DFT results

The point defect N(i) in rutile TiO2 (P42/mnm) was studied in HSE (remark: this charge state isn't settled), where its shortest N–O bond length, q = +5 equals 1.36 Å.